compound & space group & system & theory & remark & result \\
\hline
amorphous Ga-Zn oxide (Ga:Zn = 5:1) & - & Ga atom (bonded to 5 O; 3.24 Å from the defect) at interstitial H (charge -1; as a hydroxyl; nearest metals Ga at 2.4 Å, Ga at 2.6 Å, Zn at 2.6 Å, Ga at 2.7 Å and Zn at 2.9 Å) & DFT (r2SCAN) & such values missed their lab check; a learned potential made the glass; metals trap two of the electrons; includes a lasting rearrangement of the glass & ⁷¹Ga quadrupole coupling constant (C_Q) -15.9 MHz; quadrupole asymmetry parameter η 0.45 \\
Nb & Im-3m, #229 & B at an interstitial site (B$_{\mathrm{i}}$), lowest-energy site, B coordinated by 6 Nb & DFT (r2SCAN) & rough, from a coarse k-mesh & Ω$_{rel}$ 10.9 Å3 \\